compound, symmetry, method, result
lanthanum iron gallium boride LaFe2Ga2B, No. 123, r2SCAN meta-GGA, magnetic moment 0.00 μB per atom
sodium lithium manganese iodide Na3Li3MnI8, No. 166, r2SCAN+U+rVV10, electron mass m* in the basal (ab) plane 2.3 m0; electron effective mass along the c axis 2.8 m0
C26H18Cl6FeN10S2, P-1, r2SCAN+SOC, r2SCAN Eg w/ SOC 1.39 eV
antiperovskite Mg3BiN, -, r2SCAN meta-GGA, elastic stiffness constant C11 144 GPa; elastic stiffness constant C12 49.2 GPa; elastic stiffness constant C44 73.9 GPa
C2H8NO6P, No. 14, r2SCAN+rVV10, calculated Eg (direct) 5.66 eV
C15H13N3O5, No. 2, r2SCAN+rVV10, electron effective mass along a direction 4° from [100] 7.3 m0; electron effective mass along an axis tilted 16 degrees from [01−1] 22 m0
AgTcH2F8, No. 2, r2SCAN+rVV10, local magnetic moment on Tc 1.06 Bohr magnetons
C14H38N4NiO10, P-1, r2SCAN+rVV10, depth of the other spin channel's band edge below the valence band maximum 1.14 eV; CBM offset between the two spin channels 0.00 eV
intermetallic YRu2, No. 194, r2SCAN meta-GGA, bulk modulus K 176 GPa
CaAu2Zn3, P6/mmm, r2SCAN meta-GGA, real permittivity ε′ at 633 nm -14; imaginary part of the dielectric constant at a wavelength of 633 nm 8.6
intermetallic YPd4Zn8, No. 139, r2SCAN meta-GGA, average Bader volume of Y 15.9 Å^3; average Bader volume of Pd 18.3 Å^3; average Bader volume of Zn 14.3 Å^3
PdAsS, No. 198, r2SCAN meta-GGA, color coordinate L* 69; CIELAB a* 8; b* -6; C* value in CIELAB color space 10
Rb2Pb2PaS6, C2/m, r2SCAN+rVV10, Pb 6s partial density of states at the Fermi level per eV per Pb atom 0.54; Pb 6p partial density of states at the Fermi level per eV per Pb atom 0.026; Pa 6d partial density of states at the Fermi level per eV per Pa atom 0.21; Pa 5f partial density of states at the Fermi level per eV per Pa atom 0.63; S 3p partial density of states at the Fermi level per eV per S atom 0.54
Sr2MnCrN4, Pmmn, HSE06 hybrid DFT, calculated band-gap energy 1.54 eV
NbMo3, Fm-3m, r2SCAN meta-GGA, elastic stiffness constant C11 452 GPa; elastic stiffness constant C12 148 GPa; elastic stiffness constant C44 83.8 GPa
La2Pd3Si, Pmm2, r2SCAN meta-GGA, mean Bader effective charge QB of La 1.59 e; mean Bader effective charge QB of Pd -0.98 e; mean Bader effective charge QB of Si -0.23 e
barium scandium tantalum oxide Ba3ScTa2O9, No. 164, r2SCAN meta-GGA, nearest-neighbour Ta–O distance 1.98 Å; nearest-neighbour Sc–O distance 2.12 Å; nearest-neighbour Ba–O distance 2.89 Å
calcium tin arsenide Ca5Sn2As6, No. 55, r2SCAN+rVV10, elastic stiffness constant C11 63.9 GPa; elastic stiffness constant C12 55.6 GPa; elastic stiffness constant C13 23.9 GPa; elastic stiffness constant C22 66.6 GPa; elastic stiffness constant C23 28.1 GPa; elastic stiffness constant C33 110 GPa
PdCu12Au3, P4/mmm, r2SCAN meta-GGA, elastic stiffness constant C11 209 GPa; elastic stiffness constant C12 137 GPa; elastic stiffness constant C13 144 GPa; elastic stiffness constant C33 206 GPa; elastic stiffness constant C44 86.4 GPa; elastic stiffness constant C66 77.5 GPa
C20H25NO5, No. 1, r2SCAN+rVV10, "dE_g/dP -48.6 meV/GPa; calculated band gap volume deformation potential 0.58 eV; calculated direct band gap deformation potential ∂Eg,dir/∂ln V 0.91 eV; bulk modulus of elasticity 12.0 GPa"
Y2Ni3Si2, C2/m, r2SCAN meta-GGA, average Bader volume of Y 15.5 Å^3; average Bader volume of Ni 15.8 Å^3; average Bader volume of Si 17.0 Å^3
gadolinium iron antimonide GdFeSb3, No. 57, r2SCAN meta-GGA, minimum Fe–Fe interatomic distance 2.53 Å; nearest-neighbour Fe–Sb distance 2.61 Å; minimum Sb–Sb interatomic distance 3.00 Å; nearest-neighbour Gd–Sb distance 3.18 Å
barium plutonium niobium oxide Ba4PuNb3O12, No. 229, r2SCAN meta-GGA, E_f -3.14 eV atom⁻¹
C13H17NO2S, No. 2, r2SCAN+SOC, spin splitting ΔEVB 0.00 meV; valence-band spin-splitting coefficient α 0.00 eV Å; conduction band spin-splitting energy 0.00 meV; k-linear conduction-band spin-splitting coefficient 0.00 eV Å
intermetallic TaRuBe, No. 189, r2SCAN meta-GGA, average Bader volume of Ta 14.0 Å^3; average Bader volume of Ru 21.3 Å^3; average Bader volume of Be 3.4 Å^3
potassium sodium gold phosphide K3Na2AuP2, No. 194, r2SCAN+rVV10, K 3p PDOS per atom integrated over occupied states 6.0; normalized first moment of the occupied K 3p projected density of states about the VBM -14.83 eV; Au 5d PDOS per atom integrated over occupied states 9.7; normalized first moment of the occupied Au 5d projected density of states about the VBM -4.25 eV; P 3p PDOS per atom integrated over occupied states 4.6; normalized first moment of the occupied P 3p projected density of states about the VBM -1.32 eV
lithium manganese palladium oxide Li3MnPdO6, No. 5, r2SCAN meta-GGA, nearest-neighbour Mn–O distance 1.88 Å; nearest-neighbour Pd–O distance 1.97 Å; nearest-neighbour Li–O distance 2.00 Å
intermetallic YNi2Ga2, No. 139, r2SCAN meta-GGA, density of states at the Fermi level 0.54 per eV per atom
V4AuC3, P63/mmc, r2SCAN meta-GGA, spectral extent of optical hyperbolicity 0.00 eV; ⟨ε2^inter⟩ (800–2500 nm) 54
SrTiSn3, P63/mmc, r2SCAN meta-GGA, density of states at the Fermi level 0.50 per eV per atom
KHgSbTe3, No. 36, r2SCAN+rVV10, mean Bader effective charge QB of K 0.81 e; mean Bader effective charge QB of Hg 0.06 e; mean Bader effective charge QB of Sb 0.68 e; mean Bader effective charge QB of Te -0.52 e
calcium yttrium iridium oxide CaY2IrO6, No. 14, r2SCAN meta-GGA, site-averaged Ir spin moment (incl. induced contributions) 1 Bohr magnetons